| Crystal | Space group | Method | Remark | E<sub>form</sub> [eV per atom] |
|---|---|---|---|---|
| 2H-AuAlO2 | P63/mmc | DFT (r2SCAN) | doubtful: it includes the strain energy of another functional's geometry | -2.1 |
| Ca<sub>2</sub>SnO<sub>4</sub> | Pbam | MACE-MPA-0 (machine-learned potential) | - | -2.6 |